NbCo6Sn3 (P63/m) by r2SCAN meta-GGA → volume per atom 15.9 Å3/atom
LiCa4B3N6 (Im-3m, No. 229) by r2SCAN meta-GGA → B_0 92 GPa
TbMoSi (P4/nmm), (001) surface by r2SCAN meta-GGA → surface energy per unit area 1.09 J m-2
NiIrIn3 (P21/m) by GGA-PBEsol → B_0 127 GPa
CuAl2-type dichromium boride, dilute solid solution of copper by GGA-PBEsol → Cu solution enthalpy 1.41 eV, solution energy of Cu referenced to its chemical potential at saturation 1.41 eV, V(cell with one Cu solute) − V(pristine cell) 0.5 Å^3, ΔH_sol(saturation) − ΔH_sol(elemental reference) 0.00 eV
alpha-terbium metaborate by r2SCAN meta-GGA (remark: 4f levels left out) → calculated band-gap energy 6.37 eV
MgIn4Sn (P-6m2, No. 187) by r2SCAN+rVV10 → volume per atom 25.0 Å3/atom
pyroxene-type BiGaO3 by DD-r2SCANH with spin-orbit coupling → bandgap difference (lowest direct − fundamental, DD-r2SCANH) 0.05 eV
SmZr2N3 (P63mc) by r2SCAN meta-GGA → ΔE_f -1.87 eV atom⁻¹
Mg9Zn2As4Te5 (R-3m, No. 166), neutral tellurium vacancy, Te-rich by r2SCAN+rVV10 → ΔE_f 3.61 eV
Al2ZrO5 (Cmcm, No. 63) by r2SCAN meta-GGA → volume per atom 11.1 Å3/atom
NiAs-type PtBi (P63/mmc), (11-20) surface by r2SCAN meta-GGA → surface energy per unit area 0.68 J m-2